Calculations on AuGa [No. 62] with RPBE (remark: on (011)) yield an EDL capacitance calculated with the RPBE functional of 16.5 μF/cm² and a DFT-RPBE potential of zero charge (pzc) of -0.55 V.
With RPBE, we obtain for Zn2InBi5 [Cm] (remark: on (20−1)) an EDL capacitance calculated with the RPBE functional of 16.6 μF/cm² and a DFT-RPBE potential of zero charge (pzc) of -0.98 V.
With RPBE, we obtain for CoAuSn2 [No. 164] (remark: on (10−10)) an EDL capacitance calculated with the RPBE functional of 18.7 μF/cm² and a DFT-RPBE potential of zero charge (pzc) of -0.48 V.
With RPBE, we obtain for Pd5B2 [No. 15] (remark: on (100)) an EDL capacitance calculated with the RPBE functional of 17.7 μF/cm² and a DFT-RPBE potential of zero charge (pzc) of -0.20 V.
With RPBE, we obtain for Fe5Ni3 [No. 65] (remark: on (221)) an EDL capacitance calculated with the RPBE functional of 22.6 μF/cm² and a DFT-RPBE potential of zero charge (pzc) of -0.24 V.
Calculations on Cd2InBi5 [No. 8] with RPBE (remark: on (11−1)) yield an EDL capacitance calculated with the RPBE functional of 17.9 μF/cm² and a DFT-RPBE potential of zero charge (pzc) of -0.86 V.
With RPBE, we obtain for NiCuAl [No. 63] (remark: on (131)) an EDL capacitance calculated with the RPBE functional of 17.7 μF/cm² and a DFT-RPBE potential of zero charge (pzc) of -0.07 V.
With RPBE, we obtain for Pd8Ge [No. 139] (remark: on (301)) an EDL capacitance calculated with the RPBE functional of 15.3 μF/cm² and a DFT-RPBE potential of zero charge (pzc) of 0.19 V.
Calculations on Sn4SbSe7 [No. 8] with RPBE (remark: on (001)) yield an EDL capacitance calculated with the RPBE functional of 11.5 μF/cm² and a DFT-RPBE potential of zero charge (pzc) of -0.18 V.
With RPBE, we obtain for WGe2 (tungsten digermanide) [No. 62] (remark: on (102)) an EDL capacitance calculated with the RPBE functional of 15.1 μF/cm² and a DFT-RPBE potential of zero charge (pzc) of -0.37 V.
With RPBE, we obtain for Pd3S4 [No. 227] (remark: on (331)) an EDL capacitance calculated with the RPBE functional of 13.5 μF/cm² and a DFT-RPBE potential of zero charge (pzc) of 0.45 V.
Calculations on Co2FeAl [Fm-3m] with RPBE (remark: on (110)) yield an EDL capacitance calculated with the RPBE functional of 18.3 μF/cm² and a DFT-RPBE potential of zero charge (pzc) of -0.17 V.
With RPBE, we obtain for Pd13B2 [No. 2] (remark: on (012)) an EDL capacitance calculated with the RPBE functional of 16.4 μF/cm² and a DFT-RPBE potential of zero charge (pzc) of 0.07 V.
Calculations on RhPd2 [No. 139] with RPBE (remark: on (001)) yield an EDL capacitance calculated with the RPBE functional of 16.1 μF/cm² and a DFT-RPBE potential of zero charge (pzc) of 0.03 V.
With RPBE, we obtain for kravtsovite (PdAg2S) (remark: on (110)) an EDL capacitance calculated with the RPBE functional of 11.3 μF/cm² and a DFT-RPBE potential of zero charge (pzc) of -0.60 V.
Calculations on In5Sn2Bi5 [No. 12] with RPBE (remark: on (31−3)) yield an EDL capacitance calculated with the RPBE functional of 15.6 μF/cm² and a DFT-RPBE potential of zero charge (pzc) of -0.92 V.
Calculations on TlBi [No. 11] with RPBE (remark: on (001)) yield an EDL capacitance calculated with the RPBE functional of 15.0 μF/cm² and a DFT-RPBE potential of zero charge (pzc) of -1.19 V.
With RPBE, we obtain for CuIn [No. 62] (remark: on (210)) an EDL capacitance calculated with the RPBE functional of 17.6 μF/cm² and a DFT-RPBE potential of zero charge (pzc) of -0.82 V.
Calculations on Pt3Bi4Te2 [No. 157] with RPBE (remark: on (0001)) yield an EDL capacitance calculated with the RPBE functional of 18.3 μF/cm² and a DFT-RPBE potential of zero charge (pzc) of -0.78 V.
With RPBE, we obtain for Ga2SbTe3 [No. 71] (remark: on (001)) an EDL capacitance calculated with the RPBE functional of 15.7 μF/cm² and a DFT-RPBE potential of zero charge (pzc) of -0.36 V.
With RPBE, we obtain for HgSn3SbAs [No. 11] (remark: on (100)) an EDL capacitance calculated with the RPBE functional of 15.0 μF/cm² and a DFT-RPBE potential of zero charge (pzc) of -0.68 V.
Calculations on Ru5CuAl6 [No. 71] with RPBE (remark: on (123)) yield an EDL capacitance calculated with the RPBE functional of 17.6 μF/cm² and a DFT-RPBE potential of zero charge (pzc) of -0.15 V.
Calculations on orthorhombic ruthenium diboride with RPBE (remark: on (110)) yield an EDL capacitance calculated with the RPBE functional of 14.8 μF/cm² and a DFT-RPBE potential of zero charge (pzc) of 0.42 V.
Calculations on Sb4As3 [No. 166] with RPBE (remark: on (0001)) yield an EDL capacitance calculated with the RPBE functional of 13.0 μF/cm² and a DFT-RPBE potential of zero charge (pzc) of -0.84 V.
Calculations on Bi2GaSe4 [No. 166] with RPBE (remark: on (0001)) yield an EDL capacitance calculated with the RPBE functional of 11.9 μF/cm² and a DFT-RPBE potential of zero charge (pzc) of 0.10 V.